Simulation summary

Formula; Symmetry; Functional; Correction by diffusion Monte Carlo to the cohesive energy [eV per atom]
Mg2CdZnO4; I-42m; diffusion Monte Carlo on cohesion (with LDA's fixed nodes, against r²SCAN); -0.05